Simulation summary

PET-MAD-S 1.6 (machine-learned potential) predicts that IrRhZnSn (F-43m) has a G_VRH of 52.65 GPa, a VRH Young's modulus of 143.5 GPa, a C11 of 213.1 GPa, a C12 of 155.6 GPa, a C44 of 78.92 GPa and a Poisson's ratio (Voigt–Reuss–Hill average) of 0.363.
HISS predicts that Ni2CuAl3 (Cmmm) (at 10 GPa) has a volume per atom of 11.4 Å³/atom.
PET-OMAD-S+D3(BJ) (machine-learned potential) predicts that double perovskite LiLa2NbO6 (shear strain of +1.5% between the [001] and [010] directions) (remark: without LO-TO splitting) has a highest-frequency Γ mode without LO–TO splitting of 681 cm-1.
DFT (r2SCAN) gives YWN3 (Pm) (-1.2% biaxial strain in the (001) plane) a lattice constant a of 4.002 Å, a length of lattice vector b of 3.579 Å, a c of 5.612 Å, a mass density of 6.940 g/cm^3, an average nearest-neighbour interatomic distance of 1.948 Å and a minimum first-shell distance around Y of 2.260 Å.
rVV10 predicts that Cu2SnBr6 (R-3) (under an applied pressure of 4 GPa) (remark: without LO-TO splitting) has a highest-frequency Γ mode without LO–TO splitting of 218 cm-1.
hybrid DFT (HSE06) predicts that Zr2Pd3Ag (P4mm) has a density of states within about 0.4 eV of the Fermi energy of 0.318 states/eV per atom.
DFT-PBEsol predicts that K3TeO4Cl (P-43m) has an ε(0) of 6.8.
vdW-DF-C09 gives Li2RbPSe4 (I-42m) a volume per atom of 25.4 Å³/atom.
DFT (r2SCAN) gives PtTe5 (P2/m) (shear strain of +1.12% between the [010] and [100] directions) a lowest zone-centre optic mode frequency (negative when imaginary) of 37.01 cm-1.
DFT-PBEsol predicts that BaPtTe (P63/mmc) has a lowest zone-centre optic mode frequency (negative when imaginary) of 46.98 cm-1.
DFT (r2SCAN) gives Mo2TaSi3 (Amm2) a mass density of 8.632 g/cm^3, an average nearest-neighbour interatomic distance of 2.649 Å, a lattice constant a of 4.581 Å, a length of lattice vector b of 4.628 Å, a c of 8.295 Å and an average distance from the Ta site to its 10 nearest neighbors of 2.711 Å.
MACE-MPA-0 (machine-learned potential) predicts that V8Pd (I4/mmm) has a lowest zone-centre optic mode frequency (negative when imaginary) of 114.9 cm-1.
DFT (r2SCAN) gives Ag4NiAu (P4/mmm) a formation enthalpy of 0.09 eV per atom.
r2SCAN+D3(BJ) predicts that ZrGeS3Se (Cmc21) has a lattice constant a of 3.624 Å, a length of lattice vector b of 14.29 Å, a c of 10.36 Å, a mass density of 4.197 g/cm^3, an average nearest-neighbour interatomic distance of 2.317 Å and an average bond length from Ge to its 3 closest atoms of 2.382 Å.
DFT-PBEsol predicts that YScSi (I4/mmm) has a mass density of 4.058 g/cm^3, an average nearest-neighbour interatomic distance of 2.897 Å, a lattice constant a of 4.167 Å, a c of 15.26 Å and an average distance from the Y site to its 5 nearest neighbors of 3.026 Å.
DFT-PBEsol gives ZnNiCu (Imma) a longitudinal acoustic velocity (polycrystalline average) of 5.029 km/s, a v_t (polycrystal) of 2.367 km/s and a Debye temperature from elastic constants of 344.6 K.
DFT (r2SCAN) predicts that rutile HfO2 (P42/mnm) (+1% biaxial strain in the (001) plane) has an E(ε) − E(0) of 2.849 meV atom⁻¹ and a ⟨σ_∥⟩ (tension positive) of 3.910 GPa.
DFT-PBEsol gives ordered Mg0.5Cd0.5O (Pmmn) a m_e* of 0.21 m0.
SevenNet-0 (machine-learned potential) gives YSi2 (P6/mmm) (shear strain of +1.2% between the [0001] and [1-100] directions) an E(ε) − E(0) of 0.183 meV atom⁻¹ and a τ of 0.254 GPa.
DFT (LDA) predicts that SnSeS4 (P2/m) (under an applied pressure of 8 GPa) has a volume per atom of 18.2 Å³/atom.
DFT-PBEsol gives Rb2CaCd2Te4 (C2/m) (remark: without LO-TO splitting) a highest-frequency Γ mode without LO–TO splitting of 193 cm-1.
PET-MAD-S 1.6+D3(BJ) (machine-learned potential) predicts that tetragonal PbTiO3 (P4mm) (-1% biaxial strain in the (110) plane) (remark: doubtful: it relaxed to a cell whose proportions differ from the given one's by over 8%) has an E(ε) − E(0) of 1.620 meV atom⁻¹ and a ⟨σ_∥⟩ (tension positive) of -2.098 GPa.
DFT (r2SCAN) predicts that ordered NaBr0.25Cl0.75 (Pm-3m) has a formation enthalpy of -2.04 eV per atom.
DFT (r2SCAN) gives Mo3N (P-6m2) a formation enthalpy of -0.09 eV per atom.
HISS predicts that IrCuAl2 (Cmme) has a volume per atom of 13.2 Å³/atom.
MACE-MPA-0 (machine-learned potential) predicts that K2CaTa2O7 (I4/mmm) has a formation enthalpy of -2.87 eV per atom.
rVV10 predicts that SnPtS2Se2 (C2/m) (uniaxial ε_[001] = +1.6%, ε_⊥ = 0) (remark: without LO-TO splitting) has a highest-frequency Γ mode without LO–TO splitting of 292 cm-1.
DFT-PBEsol gives MgCd2ZnS4 (R3m) a calculated electronic band gap of 1.44 eV.
DFT (r2SCAN) predicts that BeZnTe2 (R3m) has a direction-averaged optical dielectric constant of 7.331, a long-wavelength refractive index n_∞ averaged over polarisation directions of 2.708 and a Δn (n_e − n_o) of 0.025.
PET-OMat-S (machine-learned potential) predicts that Pd10CoNi (I4/mmm) (remark: without LO-TO splitting) has a highest-frequency Γ mode without LO–TO splitting of 231 cm-1.
hybrid DFT (HSE06) predicts that PdAg2 (P-3m1) has a calculated electronic band gap of 0.00 eV.
PET-OMAD-S (machine-learned potential) predicts that B1 InSe ((001) biaxial strain, ε = +2.25%) has an E(ε) − E(0) of 6.633 meV atom⁻¹ and a ⟨σ_∥⟩ (tension positive) of 1.813 GPa.